Computed values

1. Si, hydrogen-gold pair (Hᵢ–Au_Si), C3v-symmetric defect, net charge -2: r2SCAN meta-GGA H–Au bond length at the defect (64-site supercell, single k-point) 1.617 Å, total spin moment m_spin 0 μB